{"formula": "Mo2CoB2", "sg": "Immm", "case": "(011) surface, ending in MoB over Co", "xc": "DFT (r2SCAN)", "azimuthally averaged tensile surface stress [N/m]": 1.0}
{"formula": "GaAl7O12", "sg": "R-3", "case": "Mg on Ga's site", "xc": "r²SCAN with HSE06 band edges", "remark": "further charges may be stable", "acceptor ionization energy (0/-) [eV]": 1.52, "(0/-) level's depth below the conduction band minimum [eV]": 5.88}
{"formula": "Sr6MnIn(BO3)6 (1-12) surface", "sg": "P-1", "case": "top layer O, then O, 2 O, B and Sr", "xc": "r²SCAN+U", "surface energy [J/m²]": 0.9}
{"formula": "Rb3TlO2", "sg": "Pmmn", "xc": "r²SCAN+rVV10", "E_hull [meV atom⁻¹]": 0.0, "atomization energy per atom [eV/atom]": 2.90, "density [g/cm^3]": 5.06, "DFT+SOC formation energy [eV/atom]": -1.137}
{"formula": "aluminum chloride (AlCl3)", "sg": "C2/m", "case": "(010) surface, top layer a half layer of Cl, then Al", "xc": "r²SCAN+rVV10", "calculated energy gap at the surface [eV]": 5.04}
{"formula": "SrSi7N10", "sg": "Pc", "case": "Si_N, 2a site at (0.2, 0.16, 0.33)", "xc": "hybrid DFT (HSE06)", "remark": "further charges may be stable", "(3+/2+) level relative to the valence band maximum [eV]": 0.98, "(3+/2+) level's depth below the conduction band minimum [eV]": 4.35, "(2+/+) level relative to the valence band maximum [eV]": 1.09, "(2+/+) level's depth below the conduction band minimum [eV]": 4.24, "(+/0) level relative to the valence band maximum [eV]": 2.32, "donor ionization energy (+/0) [eV]": 3.01}
{"formula": "Sc3GaTe6", "sg": "Cmc21", "xc": "r²SCAN+rVV10", "calculated Eg^dir [eV]": 0.78, "calculated electronic band gap Eg with SOC included [eV]": 0.58}
{"formula": "AlB2-type tantalum diboride (10-10) surface", "sg": "P6/mmm", "case": "top layer a half layer of Ta, then B", "xc": "DFT (r2SCAN)", "work function Φ [eV]": 3.9, "expt.": "TaB2 (P6/mmm): work function = 4.09 eV (298 K)"}
{"formula": "Zr5Sn3Si (10-10) surface", "sg": "P63/mcm", "case": "top layer Sn, then Zr", "xc": "DFT (r2SCAN)", "surface energy [J/m²]": 1.5}
{"formula": "K2MgCl4 (101) surface", "sg": "I4/mmm", "case": "top layer a half layer of Cl, then K, from the bulk band edges", "xc": "hybrid DFT (HSE06)", "conduction band minimum below the vacuum level [eV]": 1.1}
{"formula": "In2GaF5", "sg": "C2/c", "case": "interstitial Ga", "xc": "r²SCAN+rVV10 with HSE06 band edges", "ZPL energy for hole capture by the 0 charge state [eV]": 1.96, "relaxation energy for hole capture in charge state 0 [eV]": 0.71, "mean phonon energy Eph for capture of a hole by the 0 charge state [meV]": 18, "classical barrier for nonradiative hole capture in charge state 0 [eV]": 0.55, "emission peak energy for radiative hole capture in charge state 0 [eV]": 1.25, "free-to-bound emission linewidth at 300 K (hole capture in charge state 0) [eV]": 0.46}
{"formula": "TiGeSi", "sg": "Cmcm", "case": "(010) surface, ending in Ge over Ti", "xc": "DFT (r2SCAN)", "surface energy [J/m²]": 1.2}
{"formula": "Pd6Pt3Sn", "sg": "P21/m", "case": "neutral Sn vacancy, Sn-rich", "xc": "DFT (r2SCAN)", "unrelaxed defect formation energy [eV]": 2.62, "change in total magnetization [μ_B]": 0.0}
{"formula": "erbium dialuminide (ErAl2)", "sg": "Fd-3m", "case": "(100) surface, top layer Er, then 2 Al", "xc": "DFT (r2SCAN)", "work function Φ [eV]": 3.0}
{"formula": "Cu2Ga2SeS3", "sg": "C2", "case": "N_S, Wyckoff position 2b at (0, 0.24, 0.5), most favourable chemical potential limit for the defect", "xc": "r²SCAN with HSE06 band edges", "remark": "further charges may be stable", "defect formation energy ΔHD,q (q = 0, EF = EV) [eV]": 2.23, "defect formation energy ΔHD,q (q = -1, EF = EV) [eV]": 2.61}
{"formula": "Mg6GeO8", "sg": "Fm-3m", "case": "V_Mg", "xc": "r²SCAN with HSE06 band edges", "zero-phonon line for electron capture in charge state -1 [eV]": 3.68, "relaxation energy for electron capture in charge state -1 [eV]": 1.36, "average phonon energy for electron capture in charge state -1 [meV]": 66, "lower-bound estimate of the Huang–Rhys parameter S for electron trapping in charge state -1": 20.6, "classical nonradiative multiphonon (NMP) barrier for electron capture in charge state -1 [eV]": 1.00, "luminescence band maximum for radiative capture of an electron by the defect with charge -1 [eV]": 2.33}